Hf3 Se7 Sn1 Te1 (P3m1)
functional: DFT-r2SCAN
remark: doubtful: it includes the strain energy of another functional's geometry
ΔEf: -1.2 eV/atom

NpP (P-6m2)
functional: DFT-PBEsol
ΔEf: -0.4 eV/atom

Ir2Cu5 (R-3m)
functional: DFT-r2SCAN
ΔEf: 0.1 eV/atom

Cl2 Cs2 F4 Hf1 (C2/m)
functional: PET-MAD-S 1.6 (machine-learned potential)
ΔEf: -3.3 eV/atom